{"compound": "NaSr2AmTi4O12", "space_group": "P-42m, #111", "method": "r2SCAN", "electrons per atom (filled shells, Am 6d)": 1.1, "band centre from the valence band top (filled shells, Am 6d) [eV]": -4.19, "electrons per atom (filled shells, Am 5f)": 6.2, "band centre from the valence band top (filled shells, Am 5f) [eV]": -0.77, "electrons per atom (filled shells, Ti 3d)": 2.0, "band centre from the valence band top (filled shells, Ti 3d) [eV]": -4.45}
{"compound": "TbVO3", "space_group": "P21/c, #14", "method": "r2SCAN+U", "electrons per atom (filled shells, Tb 5d)": 1.2, "band centre from the valence band top (filled shells, Tb 5d) [eV]": -4.72, "electrons per atom (filled shells, V 3d)": 3.1, "band centre from the valence band top (filled shells, V 3d) [eV]": -2.45, "electrons per atom (filled shells, O 2p)": 5.0, "band centre from the valence band top (filled shells, O 2p) [eV]": -4.17}